Simulation summary

We ran r2SCAN meta-GGA on hexagonal CuCNSe in P6<sub>3</sub>mc (remark: without LO-TO splitting) and found that its highest zone-center phonon is 2194 cm⁻¹.
We ran HSE06 hybrid DFT on orthorhombic Si<sub>2</sub>Ge<sub>3</sub>C in Imm2 (under an applied pressure of 10 GPa) (remark: without LO-TO splitting) and found that its highest zone-center phonon is 728 cm⁻¹.